Computed values

Within LDA, InLi2Sb (space group P4/mmm) ((001) in-plane biaxial strain of +1.6%) is found to have a calculated bandgap energy of 0.00 eV.